{"compound": "amorphous Si₀.₆₁B₀.₂₈Al₀.₁₁O₁.₈₀₅", "method": "r2SCAN+rVV10", "remark": "a learned potential made the glass; the cells have voids", "average Born effective charge of Al [e]": 2.63, "average Born effective charge of B [e]": 2.19, "average Born effective charge of O [e]": -1.59, "average Born effective charge of Si [e]": 3.21}
{"compound": "amorphous As₂₂Se₆₂Si₁₆", "method": "r2SCAN+rVV10", "remark": "a learned potential made the glass", "average Born effective charge of As [e]": 1.56, "average Born effective charge of Se [e]": -1.14, "average Born effective charge of Si [e]": 2.32}
{"compound": "amorphous Ta₀.₆₄Si₀.₃₆O₂.₃₂", "method": "r2SCAN+rVV10", "remark": "a learned potential made the glass", "average Born effective charge of O [e]": -2.16, "average Born effective charge of Si [e]": 3.80, "average Born effective charge of Ta [e]": 5.66}
{"compound": "amorphous Hf₀.₄₆Al₀.₂₅Zr₀.₁₇Si₀.₁₂O₁.₈₇₅", "method": "r2SCAN+rVV10", "remark": "a learned potential made the glass", "average Born effective charge of Al [e]": 3.04, "average Born effective charge of Hf [e]": 4.86, "average Born effective charge of O [e]": -2.27, "average Born effective charge of Si [e]": 3.52, "average Born effective charge of Zr [e]": 4.96}
{"compound": "amorphous Bi₀.₄₆Al₀.₄Te₀.₁₄O₁.₅₇", "method": "r2SCAN+rVV10", "remark": "a learned potential made the glass", "average Born effective charge of Al [e]": 2.86, "average Born effective charge of Bi [e]": 3.93, "average Born effective charge of O [e]": -2.23, "average Born effective charge of Te [e]": 3.73}
{"compound": "amorphous Al₀.₄₇Hf₀.₃₅Si₀.₁₈O₁.₇₆₅", "method": "r2SCAN+rVV10", "remark": "a learned potential made the glass", "average Born effective charge of Al [e]": 2.90, "average Born effective charge of Hf [e]": 4.66, "average Born effective charge of O [e]": -2.03, "average Born effective charge of Si [e]": 3.34}
{"compound": "amorphous As21In17Se56S6", "method": "r2SCAN+rVV10", "remark": "a learned potential made the glass", "average Born effective charge of As [e]": 2.10, "average Born effective charge of In [e]": 3.17, "average Born effective charge of S [e]": -1.90, "average Born effective charge of Se [e]": -1.54}
{"compound": "amorphous Si₀.₅₄K₀.₃Na₀.₁₆O₁.₃₁", "method": "r2SCAN+rVV10", "remark": "a learned potential made the glass; the cells have voids", "average Born effective charge of K [e]": 1.16, "average Born effective charge of Na [e]": 1.04, "average Born effective charge of O [e]": -1.61, "average Born effective charge of Si [e]": 2.94}
{"compound": "amorphous Al₀.₇₅Zr₀.₂Ti₀.₀₅O₁.₆₂₅", "method": "r2SCAN+rVV10", "remark": "a learned potential made the glass", "average Born effective charge of Al [e]": 2.88, "average Born effective charge of O [e]": -2.04, "average Born effective charge of Ti [e]": 4.16, "average Born effective charge of Zr [e]": 4.69}
{"compound": "amorphous La₀.₅Ta₀.₁₉Hf₀.₁₇Bi₀.₁₄O₁.₇₇₅", "method": "r2SCAN+rVV10", "remark": "a learned potential made the glass", "average Born effective charge of Bi [e]": 3.81, "average Born effective charge of Hf [e]": 4.78, "average Born effective charge of La [e]": 4.25, "average Born effective charge of O [e]": -2.56, "average Born effective charge of Ta [e]": 5.68}
{"compound": "amorphous ZrAlYOxNy (Zr:Al:Y = 57:27:16, O:N = 90:10)", "method": "r2SCAN+rVV10", "remark": "a learned potential made the glass", "average Born effective charge of Al [e]": 2.95, "average Born effective charge of N [e]": -3.01, "average Born effective charge of O [e]": -2.44, "average Born effective charge of Y [e]": 3.96, "average Born effective charge of Zr [e]": 4.94}
{"compound": "amorphous Hf63Al37 oxide", "method": "r2SCAN+rVV10", "remark": "a learned potential made the glass", "average Born effective charge of Al [e]": 2.99, "average Born effective charge of Hf [e]": 4.84, "average Born effective charge of O [e]": -2.29}
{"compound": "amorphous Ta75Ti15Ba10 oxide", "method": "r2SCAN+rVV10", "remark": "a learned potential made the glass", "average Born effective charge of Ba [e]": 2.92, "average Born effective charge of O [e]": -2.51, "average Born effective charge of Ta [e]": 6.21, "average Born effective charge of Ti [e]": 5.07}
{"compound": "amorphous La₀.₆₂Hf₀.₃₈O₁.₆₉", "method": "r2SCAN+rVV10", "remark": "a learned potential made the glass", "average Born effective charge of Hf [e]": 4.76, "average Born effective charge of La [e]": 4.14, "average Born effective charge of O [e]": -2.59}
{"compound": "amorphous Ga₅Ge₂₅Se₇₀", "method": "r2SCAN+rVV10", "remark": "a learned potential made the glass", "average Born effective charge of Ga [e]": 2.29, "average Born effective charge of Ge [e]": 2.38, "average Born effective charge of Se [e]": -1.00}
{"compound": "amorphous Zr₀.₅₄La₀.₂₇Ti₀.₁₉O₁.₈₆₅", "method": "r2SCAN+rVV10", "remark": "a learned potential made the glass", "average Born effective charge of La [e]": 4.31, "average Born effective charge of O [e]": -2.57, "average Born effective charge of Ti [e]": 4.69, "average Born effective charge of Zr [e]": 5.10}
{"compound": "amorphous HfLaAlOxNy (Hf:La:Al = 71:23:6, O:N = 64:36)", "method": "r2SCAN+rVV10", "remark": "a learned potential made the glass", "average Born effective charge of Al [e]": 2.85, "average Born effective charge of Hf [e]": 4.68, "average Born effective charge of La [e]": 4.27, "average Born effective charge of N [e]": -3.22, "average Born effective charge of O [e]": -2.65}
{"compound": "amorphous Hf₀.₄Si₀.₃₇Al₀.₂₃O₁.₈₈₅", "method": "r2SCAN+rVV10", "remark": "a learned potential made the glass", "average Born effective charge of Al [e]": 2.90, "average Born effective charge of Hf [e]": 4.62, "average Born effective charge of O [e]": -2.01, "average Born effective charge of Si [e]": 3.42}
{"compound": "amorphous In₁₁Sb₁₂Te₇₇", "method": "r2SCAN+rVV10", "remark": "a learned potential made the glass", "average Born effective charge of In [e]": 3.22, "average Born effective charge of Sb [e]": 3.57, "average Born effective charge of Te [e]": -1.01}
{"compound": "amorphous (TeO₂)₀.₈(Li₂O)₀.₁₅(TiO₂)₀.₀₅", "method": "r2SCAN+rVV10", "remark": "a learned potential made the glass", "average Born effective charge of Li [e]": 1.15, "average Born effective charge of O [e]": -2.09, "average Born effective charge of Te [e]": 4.08, "average Born effective charge of Ti [e]": 5.12}
{"compound": "amorphous In₀.₄₇Ga₀.₃₇Zn₀.₁₆O₁.₄₂", "method": "r2SCAN+rVV10", "remark": "a learned potential made the glass", "average Born effective charge of Ga [e]": 2.92, "average Born effective charge of In [e]": 3.25, "average Born effective charge of O [e]": -2.07, "average Born effective charge of Zn [e]": 2.12}
{"compound": "amorphous HfAlLaZrOx (Hf:Al:La:Zr = 42:22:19:17)", "method": "r2SCAN+rVV10", "remark": "a learned potential made the glass", "average Born effective charge of Al [e]": 2.97, "average Born effective charge of Hf [e]": 4.86, "average Born effective charge of La [e]": 4.21, "average Born effective charge of O [e]": -2.42, "average Born effective charge of Zr [e]": 5.00}
{"compound": "amorphous In₀.₅₆Sn₀.₂₆Si₀.₁₈O₁.₇₂", "method": "r2SCAN+rVV10", "remark": "a learned potential made the glass", "average Born effective charge of In [e]": 3.31, "average Born effective charge of O [e]": -2.02, "average Born effective charge of Si [e]": 3.36, "average Born effective charge of Sn [e]": 3.96}
{"compound": "amorphous Si37Ta34Hf29 oxide", "method": "r2SCAN+rVV10", "remark": "a learned potential made the glass", "average Born effective charge of Hf [e]": 4.78, "average Born effective charge of O [e]": -2.08, "average Born effective charge of Si [e]": 3.62, "average Born effective charge of Ta [e]": 5.29}
{"compound": "amorphous ZrAlOxNy (Zr:Al = 67:33, O:N = 51:49)", "method": "r2SCAN+rVV10", "remark": "a learned potential made the glass", "average Born effective charge of Al [e]": 2.89, "average Born effective charge of N [e]": -3.15, "average Born effective charge of O [e]": -2.57, "average Born effective charge of Zr [e]": 4.85}
{"compound": "amorphous Al₀.₉₂Zr₀.₀₈O₁.₅₄", "method": "r2SCAN+rVV10", "remark": "a learned potential made the glass", "average Born effective charge of Al [e]": 2.81, "average Born effective charge of O [e]": -1.91, "average Born effective charge of Zr [e]": 4.48}
{"compound": "amorphous B₄₃C₂₈N₂₉ (ρ = 3.231 g/cm³)", "method": "r2SCAN+rVV10", "remark": "a learned potential made the glass; the glass is under strong stress", "average Born effective charge of B [e]": 1.80, "average Born effective charge of C [e]": -0.60, "average Born effective charge of N [e]": -2.08}
{"compound": "amorphous HfSiLaOx (Hf:Si:La = 52:26:22)", "method": "r2SCAN+rVV10", "remark": "a learned potential made the glass", "average Born effective charge of Hf [e]": 4.81, "average Born effective charge of La [e]": 4.20, "average Born effective charge of O [e]": -2.29, "average Born effective charge of Si [e]": 3.42}
{"compound": "amorphous Si89La11 oxynitride with 65% N", "method": "r2SCAN+rVV10", "remark": "a learned potential made the glass", "average Born effective charge of La [e]": 4.03, "average Born effective charge of N [e]": -2.38, "average Born effective charge of O [e]": -2.04, "average Born effective charge of Si [e]": 3.23}
{"compound": "amorphous In₀.₇₆Sn₀.₁₇Hf₀.₀₇O₁.₆₂", "method": "r2SCAN+rVV10", "remark": "a learned potential made the glass", "average Born effective charge of Hf [e]": 4.87, "average Born effective charge of In [e]": 3.30, "average Born effective charge of O [e]": -2.17, "average Born effective charge of Sn [e]": 3.94}
{"compound": "amorphous HfAlZrOxNy (Hf:Al:Zr = 80:11:9, O:N = 81:19)", "method": "r2SCAN+rVV10", "remark": "a learned potential made the glass", "average Born effective charge of Al [e]": 3.04, "average Born effective charge of Hf [e]": 4.89, "average Born effective charge of N [e]": -3.10, "average Born effective charge of O [e]": -2.53, "average Born effective charge of Zr [e]": 5.04}
{"compound": "amorphous La₀.₃₂Nb₀.₂₈Zr₀.₂₈Bi₀.₁₂O₁.₉₂", "method": "r2SCAN+rVV10", "remark": "a learned potential made the glass", "average Born effective charge of Bi [e]": 4.09, "average Born effective charge of La [e]": 4.36, "average Born effective charge of Nb [e]": 5.67, "average Born effective charge of O [e]": -2.57, "average Born effective charge of Zr [e]": 5.16}